HSE06 hybrid DFT run on W-site Ca in free-standing 2H-WSe2 single layer (remark: such sites, shapes and spins missed their lab check) finished: net Bader charge of Ca in the -1 charge state = 1.33 e, shortest Ca–Se bond length, charge state -2 = 2.72 Å, net Bader charge of Ca in the -2 charge state = 1.32 e
r2SCAN+rVV10 run on (111) surface of CaF2, top Ca atom (originally bonded to 7 F) carrying 1 NMe2 (the surface has 1 F fewer), periodic surface cell, 1.52 nm² in area finished: Bader charge q of the calcium atom = 1.67 e, combined Bader charge of the ligands = -0.79 e, Δz of the Ca atom (positive outward) = 0.07 Å, shortest surface bond of the Ca atom = 2.35 Å, number of bonds anchoring the calcium atom to the surface that remain = 6